(111) face of TiN with a full O adlayer, one-third H-capped, occupying the positions of the missing next N layer, C atom (in C2H5Zn; bonded to 2 H, C and Zn) of the adsorbed product of the step O-H* + ZnEt2 → O-ZnEt* + C2H6, coverage 1.08 per nm² | PBEsol ΔSCF on r²SCAN+rVV10 geometries (remark: not checked against measurements; an idealized termination; the product may have lower forms; the hole is probably overscreened in this small cell) | core-level C 1s binding-energy shift (relative to C bonded to 2 H, C and Zn in gaseous ZnEt2, after adding the adsorbate-free surface's work function): -1.39 eV
α-cristobalite SiO2(101) surface with 4.9 single silanol groups per nm², C atom (in C12H31AlN3; bonded to 3 H and C; 1.6 Å above the adsorbate-free surface's top heavy atom; one of 3 alike) of reacted Al(NEt2)3 (turned into C12H31AlN3 (with H from the slab, on O)), coverage 0.61 per nm² | PBEsol ΔSCF on r²SCAN+rVV10 geometries (remark: not checked against measurements; other products may be lower) | core-level C 1s binding-energy shift (relative to C bonded to 3 H and C in gaseous Al(NEt2)3): -0.15 eV
clean Si-Co-Si trilayer-terminated CoSi2(111), C atom (bonded to 3 H and N; C-N 1.45 Å; one of 2 alike) of intact adsorbed Ta(NMe2)5, coverage 0.91 per nm² | r²SCAN ΔSCF on r²SCAN+rVV10 geometries (remark: not checked against measurements; at best metastable, as a reacted form is lower; the hole is probably overscreened in this small cell; a charge-transfer final state, so the main line may lie higher) | C 1s binding energy plus the adsorbate-free surface's work function, minus the 1s binding energy of C bonded to 3 H and N in gas-phase Ta(NMe2)5: 1.51 eV
(2×2)-O/Ru(0001) (0.25 ML, hcp hollow), C atom (bonded to 3 H and C; 5.1 Å above the adsorbate-free surface's top heavy atom; one of 3 alike) of intact adsorbed Mo(NtBu)2(NMe2)2, coverage 0.57 per nm² | r²SCAN ΔSCF on r²SCAN+rVV10 geometries (remark: not checked against measurements; the hole is probably overscreened in this small cell; a charge-transfer final state, so the main line may lie higher) | core-level C 1s binding-energy shift (relative to C bonded to 3 H and C in gaseous Mo(NtBu)2(NMe2)2, after adding the adsorbate-free surface's work function): 0.61 eV | final-state (screening) part of the C 1s shift (relative to C bonded to 3 H and C in gaseous Mo(NtBu)2(NMe2)2, after adding the adsorbate-free surface's work function): -1.25 eV
hydroxylated anatase TiO2(001), with 4.7 terminal OH per nm², C atom (in C7H11NTi; bonded to H, 2 C and Ti; one of 5 alike) of the adsorbed product of the step O-H* + O-Ti(C5H5)(NMe2)2* → (O)2Ti(C5H5)(NMe2)* + HNMe2 (earlier: TiCp(NMe2)3 binds at O-H and loses NMe2 as HNMe2), coverage 0.78 per nm² | PBEsol ΔSCF on r²SCAN+rVV10 geometries (remark: not checked against measurements; the real surface's full reconstruction is left out; the product may have lower forms) | core-level C 1s binding-energy shift (relative to C bonded to H, 2 C and Ti in gaseous TiCp(NMe2)3): 0.02 eV
OH-terminated m-HfO2(-111) (terminal OH: 2.3 nm⁻², bridging OH: 2.3 nm⁻²), C atom (in C8H20N2OTa; bonded to 3 H and C; C-C 1.52 Å; one of 2 alike) of the adsorbed product of the step O-Ta(NtBu)(NEt2)2* + H2O → O-Ta(NtBu)(NEt2)(OH)* + HNEt2 (earlier: Ta(NtBu)(NEt2)3 binds at O-H and loses NEt2 as HNEt2), coverage 0.76 per nm² | PBEsol ΔSCF on r²SCAN+rVV10 geometries (remark: not checked against measurements; the product may have lower forms) | core-level C 1s binding-energy shift (relative to C bonded to 3 H and C in gaseous Ta(NtBu)(NEt2)3, C-C 1.53 Å): 0.48 eV
clean α-Al2O3(0001) surface, C atom (bonded to 2 H, N and C; 2.9 Å above the adsorbate-free surface's top heavy atom; one of 4 alike) of intact adsorbed Ta(NtBu)(NEt2)3, coverage 0.73 per nm² | r²SCAN ΔSCF on r²SCAN+rVV10 geometries (remark: not checked against measurements; partly dissociated, with a bond stretched by over 18%) | core-level C 1s binding-energy shift (relative to C bonded to 2 H, N and C in gaseous Ta(NtBu)(NEt2)3, a mean over 6 such atoms): -0.50 eV | initial-state part of the C 1s shift (relative to C bonded to 2 H, N and C in gaseous Ta(NtBu)(NEt2)3, a mean over 6 such atoms): 0.31 eV | final-state (screening) part of the C 1s shift (relative to C bonded to 2 H, N and C in gaseous Ta(NtBu)(NEt2)3, a mean over 6 such atoms): -0.81 eV
H/Si0.5Ge0.5(100)-(2×1) with two H per dimer, one on each atom, C atom (in C6H18AlN3; bonded to 3 H and N; C-N 1.49 Å; one of 2 alike) of reacted Al(NMe2)3 (inserted into a surface Ge-Si bond), coverage 0.82 per nm² | PBEsol ΔSCF on r²SCAN+rVV10 geometries (remark: not checked against measurements; one random arrangement of the alloy; other products may be lower) | C 1s CLS (reference: C bonded to 3 H and N in gas-phase Al(N(CH3)2)3): -0.51 eV
clean GaN(10-10) surface, C atom (in C8H13Pt; bonded to 3 H and C) of reacted Pt(MeCp)Me3 (split into C8H13Pt (on Ga and N) and CH3 (on Ga)), coverage 1.01 per nm² | PBEsol ΔSCF on r²SCAN+rVV10 geometries (remark: not checked against measurements; other products may be lower) | core-level C 1s binding-energy shift (relative to C bonded to 3 H and C in gaseous Pt(MeCp)Me3): -0.64 eV
SiO2/4H-SiC(11-20) system with nitrogen incorporation, C atom (bonded to 1 C at 1.65 Å and 3 Si at 1.92 to 1.94 Å; bonded to the added C; 3.8 Å into the 4H-SiC from the interface) at C on Si's site (charge 0; 3.7 Å into the 4H-SiC from the interface) in a stack | HSE06 ΔSCF (remark: atoms' shifts narrowly missed their lab check; one small model of the interface) | E_B(C 1s) − ⟨E_B⟩(C 1s inside defect-free 4H-SiC): 0.70 eV
bare (0001) face of beta-Si3N4, C atom (bonded to 3 C and Ru) of intact adsorbed Ru(EtCp)2, coverage 0.67 per nm² | r²SCAN ΔSCF on r²SCAN+rVV10 geometries (remark: not checked against measurements; the surface is metastable, as it has a lower form; partly dissociated, with a bond stretched by over 18%; less sure, as electrons probably drifted into a level that the hole pulls down) | core-level C 1s binding-energy shift (relative to C bonded to 3 C and Ru in gaseous Ru(EtCp)2): 0.99 eV | final-state (screening) part of the C 1s shift (relative to C bonded to 3 C and Ru in gaseous Ru(EtCp)2): -1.25 eV
pristine p(2×2)-reconstructed Ge(100) with buckled dimers, C atom (in C4H10Ga; bonded to 3 H and C; one of 2 alike) of reacted GaEt3 (split into C4H10Ga (on Ge) and C2H5 (on Ge)), coverage 0.78 per nm² | r²SCAN ΔSCF on r²SCAN+rVV10 geometries (remark: not checked against measurements; other products may be lower) | C 1s XPS chemical shift vs. C bonded to 3 H and one C in gaseous TEGa: -1.01 eV | initial-state part of the C 1s shift (relative to C bonded to 3 H and C in gaseous GaEt3): 0.64 eV | final-state (screening) part of the C 1s shift relative to C bonded to 3 H and C in gaseous GaEt3: -1.65 eV
clean (111) surface of iridium, C atom (bonded to 2 H, N and C) of intact adsorbed HNEtMe, coverage 0.98 per nm² | RPBE ΔSCF on r²SCAN+rVV10 geometries (remark: not checked against measurements) | core-level C 1s binding-energy shift (relative to C bonded to 2 H, N and C in gaseous HNEtMe, after adding the adsorbate-free surface's work function): -0.40 eV
hydroxylated cubic bixbyite Y2O3(111) (3.1 bridging OH/nm²), C atom (in C3H9Si; bonded to 3 H and Si; C-Si 1.87 Å; one of 2 alike) of reacted SiMe3Cl (split into C3H9Si (on O) and Cl (on Y)), coverage 0.52 per nm² | HSE06 ΔSCF on r²SCAN+rVV10 geometries (remark: not checked against measurements; other products may be lower) | C 1s core-level shift with respect to C bound to 3 H and Si in gaseous trimethylchlorosilane: -1.94 eV
bare silicon (111) in the adatom and rest-atom (2×2) reconstruction, C atom (bonded to H and 2 C) of intact adsorbed acetylacetone (enol), coverage 0.65 per nm² | r²SCAN ΔSCF on r²SCAN+rVV10 geometries (remark: not checked against measurements; the real surface's full reconstruction is left out; at best metastable, as a reacted form is lower) | C 1s XPS chemical shift vs. C bonded to H and 2 C in the free acetylacetone (Hacac) molecule: -1.22 eV | initial-state part of the C 1s shift (relative to C bonded to H and 2 C in gaseous Hacac): 0.78 eV | final-state (screening) part of the C 1s shift (relative to C bonded to H and 2 C in gaseous Hacac): -2.00 eV
clean (110) surface of molybdenum, C atom (bonded to N and 3 C; one of 2 alike) of intact adsorbed SiH2(NHtBu)2, coverage 0.65 per nm² | r²SCAN ΔSCF on r²SCAN+rVV10 geometries (remark: not checked against measurements; at best metastable, as a reacted form is lower) | core-level C 1s binding-energy shift (relative to C bonded to N and 3 C in gaseous SiH2(NHtBu)2, after adding the adsorbate-free surface's work function): -0.29 eV | initial-state part of the C 1s shift (relative to C bonded to N and 3 C in gaseous SiH2(NHtBu)2, after adding the adsorbate-free surface's work function): 1.58 eV | final-state (screening) part of the C 1s shift (relative to C bonded to N and 3 C in gaseous SiH2(NHtBu)2, after adding the adsorbate-free surface's work function): -1.87 eV
4H-carborundum, Ga–F complex (Ga_Si–F_C), 4H polytype, charge 0, on the Si site with 4 C at 1.89 to 1.90 Å and the C site with 4 Si at 1.89 Å, atom: C with 3 Si at 1.85 to 1.87 Å and 1 Ga at 1.95 Å, 2.0 Å from the defect | r²SCAN ΔSCF (remark: such values missed their lab check) | ΔE_B(C 1s) relative to the same site in the perfect lattice: -0.20 eV | ΔE_B(C 1s) relative to the perfect-crystal C site average: -0.22 eV | initial-state term of ΔE_B(C 1s) (defective minus perfect crystal, same site): -0.07 eV | final-state contribution to the C 1s core-level shift relative to the same site in the perfect crystal: -0.13 eV
clean (111) surface of copper, C atom (bonded to O and 3 C; one of 4 alike) of intact adsorbed Hf(OtBu)4, coverage 0.67 per nm² | RPBE ΔSCF on r²SCAN+rVV10 geometries (remark: not checked against measurements; a charge-transfer final state, so the main line may lie higher) | core-level C 1s binding-energy shift (relative to C bonded to O and 3 C in gaseous Hf(OtBu)4, after adding the adsorbate-free surface's work function): -0.33 eV
p(2×2)-O/Pt(111) (0.25 ML, fcc hollow), C atom (in C9H15Pt; bonded to 3 C and Pt) of the adsorbed product of the step Pt(MeCp)Me3 → C9H15Pt* + H* (Pt(MeCp)Me3 dissociates at a C-H bond of the ring's methyl), coverage 0.94 per nm² | r²SCAN ΔSCF on r²SCAN+rVV10 geometries (remark: not checked against measurements; the program warned about the relaxation's electronic state; the product may have lower forms) | core-level C 1s binding-energy shift (relative to C bonded to 3 C and Pt in gaseous Pt(MeCp)Me3, after adding the adsorbate-free surface's work function): -0.23 eV | initial-state part of the C 1s shift (relative to C bonded to 3 C and Pt in gaseous Pt(MeCp)Me3, after adding the adsorbate-free surface's work function): 2.10 eV | final-state (screening) part of the C 1s shift (relative to C bonded to 3 C and Pt in gaseous Pt(MeCp)Me3, after adding the adsorbate-free surface's work function): -2.33 eV
clean (-111) face of ZrO2 in the monoclinic phase, C atom (bonded to 2 F and 2 C; one of 4 alike) of intact adsorbed octafluorocyclobutane, coverage 0.75 per nm² | HSE06 ΔSCF on r²SCAN+rVV10 geometries (remark: not checked against measurements) | core-level C 1s binding-energy shift (relative to C bonded to 2 F and 2 C in gaseous C4F8): -0.37 eV
amorphous InGaZnO4 surface at a coverage of 6.9 OH per nm², C atom (in a molecule with no bond to the surface; bonded to H, 2 C and Co; one of 5 alike) of intact adsorbed CoCp(CO)2, coverage 0.86 per nm² | PBEsol ΔSCF on r²SCAN+rVV10 geometries (remark: not checked against measurements; one small patch, and a learned potential made the glass; the surface is metastable, as it has a lower form) | core-level C 1s binding-energy shift (relative to C bonded to H, 2 C and Co in gaseous CoCp(CO)2): -0.67 eV
clean (110) surface of tantalum, C atom (in C8H13Pt; bonded to H and 2 C, and to 2 Ta of the surface) of reacted Pt(MeCp)Me3 (split into C8H13Pt (on Ta) and CH3 (on Ta)), coverage 0.81 per nm² | RPBE ΔSCF on r²SCAN+rVV10 geometries (remark: not checked against measurements; other products may be lower) | core-level C 1s binding-energy shift (relative to C bonded to H, 2 C and Pt in gaseous Pt(MeCp)Me3, C-C 1.43 Å, C-Pt 2.33 Å, after adding the adsorbate-free surface's work function): -1.19 eV
adsorbate-free wurtzite-type ZnO(10-10), C atom (in C2H3O2; bonded to 3 H and C) of reacted acetic acid (split into C2H3O2 (on Zn) and H (on O)), coverage 0.75 per nm² | PBEsol ΔSCF on r²SCAN+rVV10 geometries (remark: not checked against measurements; other products may be lower) | C 1s BE shift (reference: C attached to C and 3 H in AcOH vapor): -1.21 eV
bare MgO(100), C atom (in C4F5; bonded to 2 C and F; C-C 1.33 to 1.40 Å, C-F 1.44 Å) of reacted hexafluorobutadiene (split into C4F5 (on Mg and O) and F (on Mg)), coverage 0.71 per nm² | HSE06 ΔSCF on r²SCAN+rVV10 geometries (remark: not checked against measurements; other products may be lower) | C 1s core-level shift (CLS) vs. C bonded to 2 C and F in gas-phase C4F6: -2.30 eV